Simulation summary

With r2SCAN+D3(BJ), we obtain for Hg3Zn3Se4Te2 (space group Cm) a mh* (harmonic average over directions) of 0.120 m₀.
With LDA, we obtain for AgSnGaF6 (space group P3) (remark: doubtful) a mh* (harmonic average over directions) of 3.944 m₀.
Calculations on Cd2SnS4 (space group I-42m) with TASK yield a mh* (harmonic average over directions) of 1.007 m₀.
With PBEsol, we obtain for AgAlSeTe (space group I212121) a mh* (harmonic average over directions) of 0.302 m₀, a Hill shear modulus of 17.23 GPa, an aggregate Young's modulus Y (VRH) of 46.71 GPa, a Poisson's ratio from the Hill-averaged bulk and shear moduli of 0.355 and a longitudinal sound velocity vl (polycrystalline) of 3.816 km/s.
With PBEsol, we obtain for ordered Sr0.75Ca0.25Cl2 (space group I4/mmm) (remark: doubtful) a mh* (harmonic average over directions) of 0.986 m₀.
Calculations on CaInAlCl4F2 (space group C2) with HSE06 (remark: doubtful) yield a mh* (harmonic average over directions) of 3.199 m₀.
With r²SCAN, we obtain for GaAl4N2P3 (space group I-4m2) (remark: doubtful: the gap is so narrow that the bands may be inverted) a mh* (harmonic average over directions) of 0.320 m₀.
With PBEsol+D3, we obtain for CaMgGe (space group F-43m) (remark: doubtful) a mh* (harmonic average over directions) of 1.060 m₀.